When SbP5 [P2/m] is calculated with r2SCAN+rVV10, the shear modulus is 16 GPa and the Young's modulus of elasticity is 40 GPa.

We ran r2SCAN+rVV10 on orthorhombic BaK7SbTe3 (101) [Immm, No. 71] and found that its depth of the valence band maximum below the vacuum level in semilocal DFT is 2.53 eV and its electron affinity at the semilocal level is 1.26 eV.

When cubic Laves phase Zn2Zr is calculated with DFT (r2SCAN), the E_form is -0.37 eV atom⁻¹. Measurements on it find a formation enthalpy of -148 kJ/mol (298 K).

We ran DFT (r2SCAN) on orthorhombic Er3Pt [Pnma, No. 62] and found that its atomic volume is 26.4 Å^3/atom.

We ran r2SCAN+rVV10 on tetragonal O6Ta2V [P42/mnm, No. 136] and found that its bulk modulus B_0 is 215 GPa.

When α-PbO2-type GeO2 (021) is calculated with DFT (r2SCAN), the surface formation energy is 1.29 J m⁻².

When hexagonal AlN2ScZr2 [P63/mmc, No. 194] is calculated with DFT (r2SCAN), the magnetic moment per atom is 0.00 μB per atom.

We ran DFT (r2SCAN) on KAl3O5 [P212121] and found that its magnetic moment per atom is 0.00 μB per atom.

When tetragonal SnVW5 [I4/mmm, No. 139] is calculated with DFT (r2SCAN) (remark: the magnetic order is undecided), the magnetic moment per atom is 0.00 μB per atom.

When Ba2MnO3I [P4/nmm] is calculated with r2SCAN+rVV10, the atomic volume is 20.2 Å^3/atom.

When SmYV2O6 [P21/m] is calculated with DFT (r2SCAN) (remark: 4f moments left out), the magnetic moment per atom is 0.00 μB per atom.

When tetragonal ordered Ga0.25Al0.75N [I-42m, No. 121] is calculated with DFT (r2SCAN), the crystal density is 4.03 g cm⁻³, the signed distance to the hull of all other phases (positive above) is 19 meV per atom and the cohesive energy is 5.46 eV atom⁻¹.